First-principles data

When B3 K1 Na2 O6 [C2] is calculated with r2SCAN, of the electrons alone, at long wavelengths, the refractive index (RI) is 1.535 and the optical birefringence is 0.107.

We ran r2SCAN, of the electrons alone, at long wavelengths on C2 Cs2 N7 Na3 [Fmm2] and found that its refractive index (RI) is 1.692 and its optical birefringence is 0.051.

We ran r2SCAN, of the electrons alone, at long wavelengths on Ac2 Mg1 O6 Zr1 [P21/m] and found that its refractive index (RI) is 2.069 and its optical birefringence is 0.032.

When Be1 Ge1 O4 Pb1 [R3] is calculated with r2SCAN, of the electrons alone, at long wavelengths, the refractive index (RI) is 1.917 and the optical birefringence is 0.007.

We ran r2SCAN, of the electrons alone, at long wavelengths on Al1 Ga1 O8 V2 [Cm] and found that its refractive index (RI) is 2.212 and its optical birefringence is 0.323.

When LiSbTe2 [Fd-3m] is calculated with r2SCAN, of the electrons alone, at long wavelengths, the refractive index (RI) is 4.085 and the optical birefringence is 0.000.

We ran r2SCAN, of the electrons alone, at long wavelengths on RbK2TbCl6 [R3] and found that its refractive index (RI) is 1.540 and its optical birefringence is 0.006.

When α-distrontium divanadate is calculated with r2SCAN, of the electrons alone, at long wavelengths, the refractive index (RI) is 1.850 and the optical birefringence is 0.051.

When Al1 O2 Tl1 [R32] is calculated with r2SCAN, of the electrons alone, at long wavelengths, the refractive index (RI) is 2.216 and the optical birefringence is 0.068.

We ran r2SCAN, of the electrons alone, at long wavelengths on Br4 Cu3 Rb1 [I222] and found that its refractive index (RI) is 1.957 and its optical birefringence is 0.138.

We ran r2SCAN, of the electrons alone, at long wavelengths on AgTaO3 (silver tantalate) [Cc] and found that its refractive index (RI) is 2.294 and its optical birefringence is 0.237.

When Ba1 Mg2 Sb2 [P-3m1] is calculated with r2SCAN, of the electrons alone, at long wavelengths, the refractive index (RI) is 2.958 and the optical birefringence is 0.018.

We ran r2SCAN, of the electrons alone, at long wavelengths on delafossite copper aluminum dioxide [R-3m] and found that its refractive index (RI) is 2.290 and its optical birefringence is 0.358.

When rhombohedral sodium azide is calculated with r2SCAN, of the electrons alone, at long wavelengths, the refractive index (RI) is 1.507 and the optical birefringence is 0.404. In the lab, it shows a refractive index of 1.38 (in the basal plane) and a size of the birefringence of 0.36 (at 589 nm).

When F3 Rb1 Sn1 [R3c] is calculated with r2SCAN, of the electrons alone, at long wavelengths, the refractive index (RI) is 1.572 and the optical birefringence is 0.007.

When ThTi2O6 (thorium titanate) [C2/c] is calculated with r2SCAN, of the electrons alone, at long wavelengths, the refractive index (RI) is 2.290 and the optical birefringence is 0.219.

We ran r2SCAN, of the electrons alone, at long wavelengths on Li1 Na1 O1 [P63/mmc] and found that its refractive index (RI) is 1.664 and its optical birefringence is 0.147.

When B1 Ca1 Na1 O3 [P213] is calculated with r2SCAN, of the electrons alone, at long wavelengths, the refractive index (RI) is 1.537 and the optical birefringence is 0.000.

We ran r2SCAN, of the electrons alone, at long wavelengths on Ge1 N6 P2 Th1 [P1] and found that its refractive index (RI) is 2.410 and its optical birefringence is 0.055.

We ran r2SCAN, of the electrons alone, at long wavelengths on K2Si4O9 (potassium tetrasilicate) [P-3] and found that its refractive index (RI) is 1.479 and its optical birefringence is 0.002. When K2Si4O9 (amorphous) is measured, the refractive index is 1.495 (at 589 nm).

When CaAl2O4 (calcium monoaluminate) [P21] is calculated with r2SCAN, of the electrons alone, at long wavelengths, the refractive index (RI) is 1.665 and the optical birefringence is 0.014. In the lab, CaAl2O4 (P21/c) shows a refractive index of 1.643 (at 589 nm) and a size of the birefringence of 0.02 (single crystal, at 589 nm).

We ran r2SCAN, of the electrons alone, at long wavelengths on Ag2AlBS4 [I-4] and found that its refractive index (RI) is 2.462 and its optical birefringence is 0.098.

When paraelectric SbSI [Pnma] is calculated with r2SCAN, of the electrons alone, the refractive index (RI) is 3.009 and the optical birefringence is 0.952. Experiment gives SbSI (phase not stated) a refractive index of 2.7 (single crystal, least principal value, typical value).

We ran r2SCAN, of the electrons alone, at long wavelengths on Sc2(CN2)3 (scandium carbodiimide) [C2/m] and found that its refractive index (RI) is 2.072 and its optical birefringence is 0.786.

When Cs1 K1 O1 [F-43m] is calculated with r2SCAN, of the electrons alone, at long wavelengths, the refractive index (RI) is 1.872 and the optical birefringence is 0.000.

We ran r2SCAN, of the electrons alone on F5 I1 Pb2 Sn1 [Cm] and found that its refractive index (RI) is 2.058 and its optical birefringence is 0.172.

We ran r2SCAN, of the electrons alone, at long wavelengths on ThP2O7 [P212121] and found that its refractive index (RI) is 1.590 and its optical birefringence is 0.007.

We ran r2SCAN, of the electrons alone, at long wavelengths on SrGeO3 (strontium metagermanate) [P63/mmc] and found that its refractive index (RI) is 1.935 and its optical birefringence is 0.046.

When HfOF2 (hafnyl fluoride) [P3121] is calculated with r2SCAN, of the electrons alone, at long wavelengths, the refractive index (RI) is 1.604 and the optical birefringence is 0.055.

When N3 Th1 V1 [R3c] is calculated with r2SCAN, of the electrons alone, at long wavelengths, the refractive index (RI) is 3.730 and the optical birefringence is 0.605.

We ran r2SCAN, of the electrons alone on Li2 O4 Tl1 Y1 [I-4m2] and found that its refractive index (RI) is 2.221 and its optical birefringence is 0.127.

We ran PBEsol, of the electrons alone, at long wavelengths on Mo4 Se6 Te4 W1 [Cm] and found that its refractive index (RI) is 3.822 and its optical birefringence is 1.336.